First-principles data

| Formula | Symmetry | Theory | Computed E_g [eV] |
|---|---|---|---|
| orthorhombic Al2Mo3Nb3 | Pmm2, orthorhombic | rSCAN | 0.00 |